Calculated properties

diamond cubic silicon in Fd-3m, no. 227, Zn–Pt defect pair (ZnSi–PtSi), charge -1, spin 1/2, about Cs symmetry, nucleus: Si with 4 Si at 2.35 to 2.36 Å, 3.92 Å from the atom with the most spin, mean of 2 alike; hybrid DFT (HSE06) (remark: sensitive to the k-mesh; rough, as it's sensitive to the k-mesh; the isotropic part lacks core polarization); principal ²⁹Si hyperfine value (smallest in size): -20.6 MHz; principal ²⁹Si hyperfine value (middle in size): -21.6 MHz; principal ²⁹Si hyperfine value (largest in size): -33.3 MHz